rhombohedral CaS2C2O6F6 in R-3, two-dimensional (2D) nanosheet, layer count 1
functional: r²SCAN+D4
remark: doubtful: it includes the strain energy of another functional's geometry
E_form: -1.9 eV/atom

tetragonal Ca4ZnO5 in I4
functional: SevenNet-l3i5+D3(BJ) (machine-learned potential)
volume: 13 Å3/atom